Simulation summary

compound	space group	method	GH [GPa]	E_VRH [GPa]	νH	longitudinal sound speed in the polycrystalline material [km/s]	shear sound speed (polycrystalline) [km/s]
TaNb3N4	Pmm2	PBE	237.1	569.8	0.202	8.057	4.924